{"formula": "one Cl atom replacing one O atom in a-InGaZnO₄", "case": "oxygen position formerly bound to one gallium (1.83 Å) and three indium atoms (2.11, 2.18, 2.27 Å)", "xc": "HSE06 (relaxed in HSE06)", "remark": "a learned potential made the glass; not checked against measurements; one site in one model; a lower form of another sort isn't counted", "Fermi level, counted upwards from the conduction band minimum, at which the ion takes two electrons and parts into a neutral O vacancy and a distant ion (charge +1) [eV]": -0.43}
{"formula": "substitutional F at the O site in a-InGaZnO with In:Ga:Zn = 1:3:2", "case": "at the position of a host O atom formerly bound to Ga (1.87 Å), Ga (1.87 Å) and Ga (1.88 Å)", "xc": "HSE06 (relaxed in HSE06)", "remark": "a learned potential made the glass; not checked against measurements; one site in one model", "Fermi level, counted upwards from the conduction band minimum, at which the ion takes two electrons and parts into a neutral O vacancy and a distant ion (charge +1) [eV]": 0.39}
{"formula": "F dopant at the O site of amorphous In-Zn-O with cation ratio In:Zn = 2:1", "case": "at the position of a host O atom formerly bound to In (2.09 Å), In (2.09 Å) and In (2.12 Å)", "xc": "HSE06 (relaxed in HSE06)", "remark": "a learned potential made the glass; not checked against measurements; one site in one model", "Fermi level, counted upwards from the conduction band minimum, at which the ion takes two electrons and parts into a neutral O vacancy and a distant ion (charge +1) [eV]": 0.91}
{"formula": "substitutional F at the O site in a-InGaZnO with In:Ga:Zn = 1:3:6", "case": "average over sites", "xc": "r2SCAN", "remark": "a learned potential made the glass; not checked against measurements; some of the neutral vacancies are shallow in r2SCAN, and may ionise in a larger cell", "Fermi level, counted upwards from the conduction band minimum, at which the ion takes two electrons and parts into a neutral O vacancy and a distant ion (charge +1) [eV]": 0.52}
{"formula": "substitutional Cl at the O site in a-InGaZnO with In:Ga:Zn = 3:1:1", "case": "O site originally coordinated by Ga (1.83 Å) and two In (2.07 and 2.20 Å)", "xc": "r2SCAN", "remark": "a learned potential made the glass; not checked against measurements; one site in one model; includes a lasting rearrangement of the glass", "Fermi level, counted upwards from the conduction band minimum, at which the ion takes two electrons and parts into a neutral O vacancy and a distant ion (charge +1) [eV]": 1.07}
{"formula": "F dopant at the O site of amorphous Ga-Zn-O with cation ratio Ga:Zn = 1:1", "case": "average of 3 substituted O sites with 1 Ga and 3 Zn neighbors", "xc": "HSE06", "remark": "a learned potential made the glass; not checked against measurements", "Fermi level, counted upwards from the conduction band minimum, at which the ion takes two electrons and parts into a neutral O vacancy and a distant ion (charge +1) [eV]": 0.21}
{"formula": "substitutional F at the O site in a-InGaZnO with In:Ga:Zn = 3:2:1", "case": "in place of an O atom that had two Ga neighbors at 1.85 and 1.88 Å and one In neighbor at 2.20 Å", "xc": "HSE06", "remark": "a learned potential made the glass; not checked against measurements; one site in one model", "Fermi level, counted upwards from the conduction band minimum, at which the ion takes two electrons and parts into a neutral O vacancy and a distant ion (charge +1) [eV]": 0.65}
{"formula": "one F atom replacing one O atom in a-In₂O₃", "case": "O site, d(O–In) = 2.06, 2.13, 2.21, 2.44 Å in the pristine structure", "xc": "HSE06", "remark": "a learned potential made the glass; not checked against measurements; one site in one model", "Fermi level, counted upwards from the conduction band minimum, at which the ion takes two electrons and parts into a neutral O vacancy and a distant ion (charge +1) [eV]": 0.53}